Sr<sub>3</sub>K<sub>2</sub>Si<sub>8</sub> [P-43m, #215], (100) face
functional: r²SCAN
ionization energy: 2.58 eV

SnZr<sub>2</sub>O<sub>5</sub> [P4/mmm, #123]
functional: r2SCAN+rVV10
formation energy: -2.88 eV/atom

ordered ZnTe<sub>0.5</sub>Se<sub>0.5</sub> [R3m, #160]
functional: AMSET (on r2SCAN's bands)
mobility of electrons in the cell: 498.9 cm²/(V s)
mobility of holes in the cell: 141.1 cm²/(V s)

Hg<sub>5</sub>Ge<sub>8</sub>Bi<sub>7</sub> [P2<sub>1</sub>/m, #11], no spin
functional: r2SCAN+rVV10
density: 8.93 g/cm³
cohesive energy: 2.67 eV/atom
states at Fermi level: 0.145 per eV per atom

GaSiSbSe [R3m], scheme: MBD-FI, parts: layers
functional: HSE06 without dispersion (on r2SCAN+rVV10's structures)
exfoliation energy in HSE06 without a dispersion term: -0.9 meV/Å²

MnGe [P63/mmc]
functional: r²SCAN
volume: 16.3 Å³/atom

aluminium phosphate [P1, #1]
functional: r²SCAN
calculated band gap: 4.91 eV
experiment: AlPO4 (phase not stated): optical gap 8.1 eV

Fe<sub>4</sub>ZrSi<sub>2</sub> [P4<sub>2</sub>/mnm, #136], no spin
functional: r²SCAN
volume: 12.3 Å³/atom

SbI<sub>2</sub>Cl [Pnma, #62]
functional: HSE06
calculated band gap: 3.22 eV

TcTiO<sub>4</sub> [P2<sub>1</sub>/c, #14]
functional: r2SCAN+U
net magnetic moment: 0.00 μB/atom

orthorhombic nickel germanide
functional: r²SCAN
formation energy: -0.27 eV/atom

Ta<sub>2</sub>ZnCaKN<sub>5</sub> [Cc, #9]
functional: HSE06
formation energy: -0.89 eV/atom

ScZrNi2 [Fm-3m]
functional: PBEsol
bulk modulus: 137 GPa

Ba2Bi2OSe4 [P21/m]
functional: r²SCAN
density: 6.40 g/cm³
energy above competing phases: 33 meV/atom
cohesive energy: 3.88 eV/atom

LiInSe2 [Pmc21]
functional: r2SCAN+rVV10
density: 4.50 g/cm³
energy above competing phases: -53 meV/atom
cohesive energy: 3.44 eV/atom
experiment: LiInSe2 (orthorhombic, Pna21): density 4.47 g/cm³

Bi<sub>2</sub>Zn<sub>3</sub>LaSb [R3m, #160]
functional: HSE06 with spin-orbit coupling
band gap by HSE06 with spin-orbit coupling: 0.00 eV